{"formula": "amorphous Mo–N (70 at.% Mo and 30 at.% N)", "xc": "r2SCAN meta-GGA", "remark": "a learned potential made the glass; some cells are partly ordered", "harmonic lattice specific heat C_V at 100 K [J g⁻¹ K⁻¹]": 0.156, "harmonic lattice specific heat C_V at 150 K [J g⁻¹ K⁻¹]": 0.213, "harmonic lattice specific heat C_V at 200 K [J g⁻¹ K⁻¹]": 0.250, "harmonic lattice specific heat C_V at 250 K [J g⁻¹ K⁻¹]": 0.275, "harmonic lattice specific heat C_V at 300 K [J g⁻¹ K⁻¹]": 0.293, "harmonic lattice specific heat C_V at 400 K [J g⁻¹ K⁻¹]": 0.314}
{"formula": "amorphous As0.31Te0.5Se0.19", "xc": "r2SCAN+rVV10", "remark": "a learned potential made the glass", "high-frequency dielectric constant ε_∞": 15.0, "zero-frequency dielectric constant": 27.1}
{"formula": "amorphous ZrHfOx (Zr:Hf = 67:33)", "xc": "r2SCAN+rVV10", "remark": "a learned potential made the glass", "density [g/cm³]": 6.86}
{"formula": "amorphous Al66Y21Ta13 oxide", "xc": "r2SCAN meta-GGA", "remark": "a learned potential made the glass", "formation energy [eV per atom]": -3.249}
{"formula": "amorphous Ge0.1As0.35Te0.192Se0.358", "xc": "a learned potential", "density [g/cm³]": 4.539, "number of atoms per unit volume [atoms/nm³]": 31.679, "⟨r⟩": 2.582}
{"formula": "amorphous Zr–Al–O (18.2 at.% Zr, 18.2 at.% Al and 63.6 at.% O)", "case": "H interstitial defect, site average", "xc": "r2SCAN meta-GGA", "remark": "the same calculation in HSE06 failed its lab check; a learned potential made the glass", "donor level (+/0) above E_v [eV]": 3.68, "acceptor level (0/-) above E_v [eV]": 2.08, "transition level (+/-) above E_v [eV]": 2.88}
{"formula": "amorphous Ti0.51Nb0.32Ta0.17O2.24", "xc": "r2SCAN+rVV10", "remark": "a learned potential made the glass", "mean Born charge of Nb [e]": 6.39, "mean Born charge of O [e]": -2.63, "mean Born charge of Ta [e]": 6.60, "mean Born charge of Ti [e]": 5.36}
{"formula": "amorphous Hf–Si–O (16.7 at.% Hf, 16.7 at.% Si and 66.7 at.% O)", "case": "Pb-on-Hf substitution, site average", "xc": "HSE06 hybrid DFT", "remark": "this method missed its lab check; a learned potential made the glass", "-2 → -1 charge transition level above the valence band top, atoms fixed in the relaxed structure of charge state -2 [eV]": 0.93, "E_c − E_vert(-2→-1) [eV]": 5.01}
{"formula": "amorphous Si-H (38 at.% H, balance Si, 1.868 g/cm3)", "xc": "r2SCAN+rVV10", "remark": "a learned potential made the glass", "mean Born charge of H [e]": -0.56, "mean Born charge of Si [e]": 0.34}
{"formula": "amorphous Sn57Ga33Zn10 oxide", "xc": "r2SCAN+rVV10", "remark": "a learned potential made the glass", "mean Born charge of Ga [e]": 3.07, "mean Born charge of O [e]": -2.06, "mean Born charge of Sn [e]": 4.12, "mean Born charge of Zn [e]": 2.21}
{"formula": "amorphous Sn0.58Al0.23In0.19O1.79", "xc": "r2SCAN+rVV10", "remark": "a learned potential made the glass", "harmonic lattice specific heat C_V at 500 K [J g⁻¹ K⁻¹]": 0.489, "harmonic lattice specific heat C_V at 600 K [J g⁻¹ K⁻¹]": 0.507}
{"formula": "amorphous Sn0.69W0.16Zn0.15O2.01", "xc": "r2SCAN+rVV10", "remark": "a learned potential made the glass", "harmonic lattice specific heat C_V at 500 K [J g⁻¹ K⁻¹]": 0.434, "harmonic lattice specific heat C_V at 600 K [J g⁻¹ K⁻¹]": 0.449}